| Formula | Symmetry | System | Method | Remark | Hafnium-177 hyperfine interaction tensor eigenvalue closest to zero [MHz] | ¹⁷⁷Hf A-tensor eigenvalue of intermediate magnitude [MHz] | ¹⁷⁷Hf principal hyperfine coupling constant (largest in magnitude) [MHz] |
|---|---|---|---|---|---|---|---|
| ordered Hf0.5Zr0.5O2 | Pc | Hf-site W complexed with Hf-site Mg, polar orthorhombic phase, Hf and Zr in alternate (001) planes, charge -2, spin 1, about C1 symmetry, nucleus: Hf with 7 O at 2.05 to 2.25 Å, 3.53 Å from the atom with the most spin | HSE06 | hardly checked against measurements for such a metal; the isotropic part lacks core polarization | 3.83 | 4.04 | 4.75 |
| hafnon (HfSiO4) | - | O-site vacancy complexed with O-site F, charge -2, spin 1/2, about Cs symmetry, nucleus: Hf with 7 O at 2.20 to 2.72 Å and 1 Si at 2.51 Å, with the most spin | HSE06 | hardly checked against measurements for such a metal; the orbital term is left out, and may be large; the isotropic part lacks core polarization | -32.2 | -44.6 | -73.4 |
| HfO2 | Pca21 | F on O's site next to Sc on Hf's site, charge -1, spin 1/2, on the O site with 3 Hf at a mean 2.10 Å, about C1 symmetry, nucleus: Hf with 7 O at 2.04 to 2.26 Å, 5.93 Å from the atom with the most spin | HSE06 | hardly checked against measurements for such a metal; this charge is never the stable one; the electron may be partly the host's own; the orbital term is left out, and may be large; the isotropic part lacks core polarization | 14.4 | 14.8 | 15.8 |